## hydroxylated ($\bar{1}$11) surface of monoclinic HfO$_{2}$ (2.3 terminal OH/nm², 2.3 bridging OH/nm², 2.3 H$_{2}$O/nm²), Hf atom (bonded to 4 Cl, and to 2 O of the surface) of intact adsorbed HfCl4, θ = 0.76 nm⁻²
PBEsol ΔSCF on r2SCAN+rVV10 geometries results
remark: its lab check passed, but had no case like this; its calibration, in a metal, may not carry over; a bond of the surface opens; less sure for a transition metal in a compound
core-level Hf 4f7/2 binding energy (from the vacuum level of the adsorbate-free surface, calibrated to one measured line): 21.52 eV